1. orthorhombic VMg$_{14}$CuO$_{16}$ in Pmmm: r²SCAN+U calculated E$_g$ 0.00 eV
2. tetragonal AuPt$_{12}$Hf$_3$ in P4/mmm: r2SCAN plasma frequency 3.56 eV, v$_F$,rms 3.94 ×10⁵ m/s, product of electrical resistivity ρ and carrier mean free path λ 17.5 ×10⁻¹⁶ Ω m², min. plasma freq. 2.42 eV, maximum Drude plasma frequency 4.01 eV, ρ$_{0λ}$ along the best axis 14.3 ×10⁻¹⁶ Ω m²
3. tetragonal EuFr$_2$Br$_4$ in I4/mmm: r²SCAN+rVV10 average Bader volume per Fr atom 46.8 Å³, average Bader volume per Eu atom 20.0 Å³, average Bader volume per Br atom 44.4 Å³
4. trigonal Tl$_2$GeAs$_2$Te$_6$ in P$\bar{3}$: r²SCAN+rVV10 optical reflectivity R at 450 nm 47 %, optical reflectivity R at 550 nm 41 %, optical reflectivity R at 633 nm 41 %, optical reflectivity R at 650 nm 41 %
5. monoclinic InCu$_2$Ca$_8$ in C2/m: r2SCAN optical reflectivity R at 450 nm 57 %, optical reflectivity R at 550 nm 64 %, optical reflectivity R at 633 nm 64 %, optical reflectivity R at 650 nm 65 %
6. BaEuAg2P2 in P-3m1: HSE06 calculated E$_g$ 0.37 eV
7. tetragonal Ni$_4$Hf$_3$As$_4$ in I$\bar{4}$2m: r2SCAN band gap E$_g$ neglecting spin-orbit coupling (r2SCAN) 0.61 eV
8. trigonal Bi$_4$As$_2$S$_3$ in P$\bar{3}$m1: HSE06+SOC effective mass of holes m$_h$ along the highest-mass direction 10 mₑ, hole DOS mass m$_{dh}$ 1.9 mₑ, N$_V$ (300 K) 6.5e+19 per cm³
9. tetragonal Ni$_5$B$_3$ in I4/mcm: r2SCAN DOS at the Fermi level 0.45 per eV per atom
10. monoclinic SnPd$_2$Ca$_2$ in C2/c: r2SCAN elastic stiffness C44 21.7 GPa, elastic stiffness C55 29.5 GPa, elastic stiffness C66 27.3 GPa, elastic stiffness C15 -10.8 GPa, elastic stiffness C25 2.0 GPa, elastic stiffness C35 -6.2 GPa
11. Sr3Cu6Ga5 in Immm: r2SCAN DOS at the Fermi level 0.40 per eV per atom
12. rhombohedral In$_2$Au$_2$Pd$_3$ in R$\bar{3}$m: r2SCAN calculated E$_g$ 0.00 eV